Calculated properties

crystal, symmetry, case, method, result
NbCo2, P6_3/mmc, "+1.6% biaxial strain in the (0001) plane, other dimensions held", HISS, DOS within ~0.4 eV of EF 0.380 states/eV per atom; spin polarization P close to the Fermi level 12.14 %; largest local magnetic moment (spin contribution) 2.131 Bohr magnetons
La4BiS7, P-4m2, at 4 GPa, OFR2, DOS within ~0.4 eV of EF 0.213 states/eV per atom
TaMo2O8, P-3m1, -, LAK, DOS within ~0.4 eV of EF 0.288 states/eV per atom
Ti3VN2, Imma, -, DFT-LDA, DOS within ~0.4 eV of EF 0.590 states/eV per atom
Sc3Co2Ga, P4/mmm, no spin, DFT (PBEsol), DOS within ~0.4 eV of EF 0.625 states/eV per atom; energy difference ΔE relative to the calculation started from ferromagnetic (FM) order 5.23 meV per Co atom
B6PN3Sb2, P3m1, -, GAM, DOS within ~0.4 eV of EF 0.194 states/eV per atom
In4Al2N3As3, P3m1, at 1.5 GPa, r2SCAN+D4, DOS within ~0.4 eV of EF 0.100 states/eV per atom
AgRu2Al3In, Amm2, -, r2SCAN meta-GGA, DOS within ~0.4 eV of EF 0.369 states/eV per atom
Zr2WTiTe8, C2/m, "-4.5% biaxial strain in the (100) plane, other dimensions held", rev-vdW-DF2, DOS within ~0.4 eV of EF 0.573 states/eV per atom; strain energy 42.49 meV atom⁻¹; average in-plane stress (tensile positive) -6.006 GPa
FePdPt2Ni4, P-4m2, at 12 GPa, r2SCAN meta-GGA, DOS within ~0.4 eV of EF 0.810 states/eV per atom; spin polarization P close to the Fermi level -62.74 %; largest local magnetic moment (spin contribution) 3.157 Bohr magnetons
Mn6B2Si, Immm, -, DFT (PBEsol), DOS within ~0.4 eV of EF 1.112 states/eV per atom
SnPt2SeS2, C2/m, -, optB88-vdW, DOS within ~0.4 eV of EF 0.318 states/eV per atom
Au8Ag3, C2/m, -3% biaxial strain in the (001) plane, DFT-LDA, DOS within ~0.4 eV of EF 0.270 states/eV per atom
ordered Ta0.5Nb0.5B2, Immm, -, HSE06 hybrid DFT, DOS within ~0.4 eV of EF 0.268 states/eV per atom
Ta2Sn2S7Se, P3m1, at 1 GPa, DFT (PBEsol), DOS within ~0.4 eV of EF 0.328 states/eV per atom
PdNi4Cu4In3, P3m1, -, AM05, DOS within ~0.4 eV of EF 0.550 states/eV per atom
Ti4Ir2Si3Ge, Amm2, -, TASK, DOS within ~0.4 eV of EF 0.434 states/eV per atom
Mg4La2AuAg, Amm2, +3.6% biaxial strain in the (010) plane, r2SCAN meta-GGA, DOS within ~0.4 eV of EF 0.656 states/eV per atom; strain energy 9.052 meV atom⁻¹; average in-plane stress (tensile positive) 1.425 GPa
PuPd2Si2, I4/mmm, -, DFT-LDA, DOS within ~0.4 eV of EF 1.724 states/eV per atom; largest local magnetic moment (spin contribution) 4.954 Bohr magnetons
TaSe5, Cmcm, -1% biaxial strain in the (100) plane, r2SCAN+D3(BJ), DOS within ~0.4 eV of EF 0.340 states/eV per atom; strain energy 1.002 meV atom⁻¹; average in-plane stress (tensile positive) -0.709 GPa
ScTiPbN, P-6m2, -, DFT (PBEsol), "DOS within ~0.4 eV of EF 0.555 states/eV per atom; modulus of rigidity (Hill average) 74.83 GPa; E_VRH 186.9 GPa; highest Γ-point phonon frequency of the simulation cell 533.0 cm-1; E_rel (reference: P-3m1 ordering, 0% unlike pairs) 14.02 meV atom⁻¹; Poisson's ratio (Hill) 0.249"
Ba4CoNi3Ga8, Cm, -, HSE06 hybrid DFT, DOS within ~0.4 eV of EF 0.480 states/eV per atom
Cu2SnTe3, Cc, Cc order, WC, DOS within ~0.4 eV of EF 0.281 states/eV per atom
Mn2Co21B6, Fm-3m, +0.75% biaxial strain in the (001) plane, DFT (PBEsol), DOS within ~0.4 eV of EF 1.226 states/eV per atom; spin polarization P close to the Fermi level -21.48 %; largest local magnetic moment (spin contribution) 2.402 Bohr magnetons; strain energy 1.340 meV atom⁻¹; average in-plane stress (tensile positive) 2.955 GPa